Simulation summary

rock salt GaN was studied in r2SCAN, on the structure from r2SCANh, where its ε<sub>∞</sub> (r2SCAN) equals 7.21. Experimentally, GaN (hexagonal, P63mc) has an electronic permittivity of 5.35 (298 K). ordered Ga<sub>0.25</sub>Al<sub>0.75</sub>N [P3m1, #156] was studied in r2SCAN, on the structure from r2SCAN, where its ε<sub>∞</sub> (r2SCAN) equals 4.47. Within r2SCAN, on the structure from HSE06, LuCu<sub>3</sub>S<sub>3</sub> [R-3, #148] is found to have an ε<sub>∞</sub> (r2SCAN) of 8.51. Within r2SCAN, on the structure from HSE06, CdIn<sub>2</sub>S<sub>4</sub> [Fd-3m, #227] is found to have an ε<sub>∞</sub> (r2SCAN) of 6.35. Experimentally, it has an electronic permittivity of 6.5. Within r2SCAN, on the structure from HSEsol, Be<sub>2</sub>PdS<sub>3</sub> [P4<sub>2</sub>/mmc, #131] is found to have an ε<sub>∞</sub> (r2SCAN) of 7.32.